| crystal | symmetry | system | functional | total spin magnetic moment of the cell [μB] | largest local magnetic moment (spin contribution) [μB] |
|---|---|---|---|---|---|
| AlGa$_2$N$_3$ | Cm, no. 8 | neutral Ga vacancy (site 4 of 4), 24-atom cell | DFT (PBE) | 3 | 0.260 |
| InScYN$_3$ | Cm, no. 8 | C-for-N substitution (site 2 of 6), 1 in 12 | DFT (PBEsol) | 0.917 | 0.280 |